DFT results

Q: What does r2SCAN give for an O vacancy near the interface of monoclinic HfO2(001) on amorphous SiO2 (1.9 Å into the amorphous SiO2 from interface 2, at a site bonded to 2 Si) (remark: one site in one model; a nearby site is lower; a lower state of another sort isn't counted; the same calculation in HSE06 missed its lab check)?
A: The transition level above valence band of monoclinic HfO2 (+2/0) is 1.71 eV.